First-principles data

r2SCAN meta-GGA predicts that ordered Co4Sn0.5Ge0.5 (C2/m) has an average Co-site bond length (11 nearest neighbors) of 2.562 angstrom.